Simulation summary

| Compound | System | Functional | Remark | Quadrupole coupling constant C_Q of ¹¹⁵In [MHz] |
|---|---|---|---|---|
| InGaZnO<sub>4</sub> quenched into the amorphous state at 270 K ps⁻¹ | In atom (bonded to 6 O at 2.06 to 2.35 Å), sample 2, generated by quenching, no defect introduced | HSE06 on r2SCAN geometries | such values missed their lab check, which had only other elements; a learned potential made the glass | -254 |